HSE06 predicts that ZnTa4S8 [F-43m] has a computed minimum direct band gap of 0.62 eV, a computed band gap including spin-orbit coupling of 0.61 eV and a computed minimum vertical band gap in the presence of SOC of 0.61 eV.
r²SCAN predicts that manganese gallium chromium selenide (Mn2GaCr3Se8) [R-3m] has a ⟨q_Bader⟩(Mn) of 1.14 e, a ⟨q_Bader⟩(Ga) of 1.15 e, a ⟨q_Bader⟩(Cr) of 1.28 e and a ⟨q_Bader⟩(Se) of -0.91 e.
HSE06 gives GeNiS3 [Amm2] a computed VBM–CBM gap of 2.02 eV.
HSE06 gives As2S2Se [R-3m] a computed minimum direct band gap of 1.32 eV and a computed band gap including spin-orbit coupling of 1.14 eV. Experimentally, As2S2Se (amorphous) has an optical gap of 1.79 eV (298 K, glass; edge at 15% transmission, 0.178 cm thick (absorption about 8 cm-1), optical transmission).
r²SCAN predicts that ScPd15Cu4 [P4/mmm] has a bandwidth of hyperbolic dispersion of 0.00 eV and an absorptive part ε_2 of the interband dielectric function averaged from 800 to 2500 nm of 46.
r²SCAN+SOC gives cesium rubidium potassium arsenide (Cs3Rb2KAs2) [P3m1] a spin-splitting energy ΔE (VB) of 0.00 meV, a valence-band spin-splitting strength α_v of 0.07 eV Å and a conduction-band spin splitting of 0.00 meV.
r²SCAN gives zirconium silicide (Zr3Si) [I4/mmm] an electric field gradient V_zz at Si of 0.64 ×10²¹ V/m² and a quadrupole asymmetry parameter for silicon of 0.00.
r²SCAN gives intermetallic V2MoPt [P4/mmm] (remark: metallic, and in good metals electrons carry most of the heat) a bulk-to-shear modulus ratio of 2.56, a longitudinal wave speed c_L of 5.37 km/s, a shear-wave speed c_s of 2.72 km/s, a mean acoustic wave velocity of 3.05 km/s, a Θ_D of 373 K and a minimum lattice thermal conductivity of 1.0 W/mK.
r²SCAN gives Sr3Cu2Al7 [R-3m] a ⟨q_Bader⟩(Sr) of 1.24 e, a ⟨q_Bader⟩(Cu) of -1.61 e and a ⟨q_Bader⟩(Al) of -0.07 e.
r²SCAN predicts that AlCu2O7Sr2Y [Ima2] has a bulk-to-shear modulus ratio of 1.95, a longitudinal wave speed c_L of 6.34 km/s, a shear-wave speed c_s of 3.50 km/s, a mean acoustic wave velocity of 3.90 km/s, a Θ_D of 498 K and a minimum lattice thermal conductivity of 1.4 W/mK.
r²SCAN+rVV10 predicts that C8H22Al2F2N2O8P2 [P-1] has a number of electrons in occupied 2p states per N atom of 3.7, a barycentre of the filled part of the N 2p band referenced to the valence band edge E_v of -6.10 eV, a number of electrons in occupied 1s states per H atom of 0.7, a barycentre of the filled part of the H 1s band referenced to the valence band edge E_v of -4.33 eV, a number of electrons in occupied 3p states per Al atom of 0.6 and a barycentre of the filled part of the Al 3p band referenced to the valence band edge E_v of -4.20 eV.
r²SCAN gives Al2O9Pb2Si2 [Pbcn] a G of 68.3 GPa, a Young modulus of 168 GPa, a Poisson ratio of 0.23, a calculated density of 6.15 g/cm3, a bulk modulus −V(∂P/∂V) of 103 GPa and a universal anisotropy factor A_U of 0.07.
r²SCAN gives PdCuAgAu [P4mm] a Fermi-level DOS projected onto Pd 4d orbitals (per eV per Pd atom) of 0.25, a Fermi-level DOS projected onto Cu 3d orbitals (per eV per Cu atom) of 0.14, a Fermi-level DOS projected onto Ag 4d orbitals (per eV per Ag atom) of 0.050 and a Fermi-level DOS projected onto Au 5d orbitals (per eV per Au atom) of 0.058.
r²SCAN+U gives O6SbScV [C2/c] an average QTAIM atomic volume of Sc of 8.8 Å3, an average QTAIM atomic volume of V of 6.8 Å3, an average QTAIM atomic volume of Sb of 8.8 Å3 and an average QTAIM atomic volume of O of 12.9 Å3.
r²SCAN predicts that intermetallic LaIrPd [Imma] has an interband ε_2 at 3 eV of 17 and an interband ε_2 at 5 eV of 8.9.
r²SCAN predicts that cesium gadolinium zinc oxide (CsGdZnO3) [Cmcm] has a net magnetization of 0.00 μ_B/atom.
r²SCAN gives intermetallic Ti4MoPd [P4/mmm] an unscreened Drude plasma energy of 4.14 eV, a smallest principal Drude plasma energy ħω_p of 2.86 eV, a lowest bulk plasmon energy of 11.57 eV, a Q_LSP (−ε′/ε″) at 633 nm of 0.17, a fraction of incident sunlight absorbed by an opaque specimen of 36 % and a T_lum (film thickness 10 nm) of 19 %.
r²SCAN gives Ba3Zn10In [Immm] an interband ε_2 at 0.5 eV of 103, an interband ε_2 at 0.75 eV of 82, an interband ε_2 at 1 eV of 49, an interband ε_2 at 1.25 eV of 34, an interband ε_2 at 1.5 eV of 30 and an interband ε_2 at 2 eV of 21.
r²SCAN shifted to the HSE06 gap gives lead lutetium fluoride (PbLu2F8) [C2/m] a RI at 589 nm (25° from the c axis) of 1.68, a refractive index at 589 nm in a direction 14° from the a axis of 1.69 and a b-axis refractive index at 589 nm of 1.70.
r²SCAN predicts that strontium palladium aluminum silicide (Sr2Pd3Al4Si) [P-4m2] has an interband ε_2 at 0.5 eV of 72, an interband ε_2 at 0.75 eV of 46, an interband ε_2 at 1 eV of 36, an interband ε_2 at 1.25 eV of 27, an interband ε_2 at 1.5 eV of 20 and an interband ε_2 at 2 eV of 18.
r²SCAN gives copper vanadium sulfide (CuVS2) [R3m] a shortest Cu–S bond length of 2.19 angstrom and a shortest V–S bond length of 2.39 angstrom.
r²SCAN gives intermetallic MnNi3Rh4 [Pmma] a number of electrons in occupied 3d states per Mn atom of 5.5, a Mn 3d-band center vs. E_F (occupied states) of -2.92 eV, a number of electrons in occupied 3d states per Ni atom of 8.7, a Ni 3d-band center vs. E_F (occupied states) of -2.17 eV, a number of electrons in occupied 4d states per Rh atom of 8.3 and a Rh 4d-band center vs. E_F (occupied states) of -2.91 eV.
r²SCAN predicts that cobalt gold telluride (CoAuTe2) [R-3m] has a Fermi-level DOS projected onto Co 3d orbitals (per eV per Co atom) of 0.42, a Fermi-level DOS projected onto Au 5d orbitals (per eV per Au atom) of 0.026, a Fermi-level DOS projected onto Te 5s orbitals (per eV per Te atom) of 0.031 and a Fermi-level DOS projected onto Te 5p orbitals (per eV per Te atom) of 0.22.
r²SCAN+U predicts that strontium cerium tantalum oxide (Sr2CeTaO6) [P21/c] has a net magnetization of 0.10 μ_B/atom.